Calculated properties

Within GFN1-xTB (tight binding), GeSi3C3Sn in P3m1 is found to have an elastic constant C33 of 251.7 GPa and an elastic constant C44 of 20.90 GPa.
MgKCsTe2 in P-4m2 was studied in PBEsol, where its elastic constant C33 equals 36.10 GPa, its elastic constant C44 equals 5.15 GPa, its Poisson's ratio (Hill average) equals 0.350, its longitudinal speed of sound in a polycrystal equals 2.827 km/s, its transverse speed of sound in a polycrystal equals 1.357 km/s and its elastic Debye temperature equals 132.0 K.
Within PBE, PdBaO2 in P4/mmm is found to have an elastic constant C33 of 130.7 GPa, an elastic constant C44 of 41.25 GPa, a Poisson's ratio (Hill average) of 0.275, a longitudinal speed of sound in a polycrystal of 4.911 km/s, a transverse speed of sound in a polycrystal of 2.737 km/s and an elastic Debye temperature of 354.4 K.
ZnPbS2 in R-3m was studied in PBE, where its elastic constant C33 equals 112.9 GPa and its elastic constant C44 equals 24.19 GPa.